Within B3LYP-D4/C-PCM with no outer waters, the aqueous species TiOCl(H2O)4⁺ (distorted octahedral singlet complex) is found to have a titanium–chlorine bond length of 2.333 Å, a titanium–oxo bond distance of 1.623 Å, a shortest Ti–O(aqua) bond length of 2.095 Å and a longest Ti–O(H2O) bond of 2.407 Å.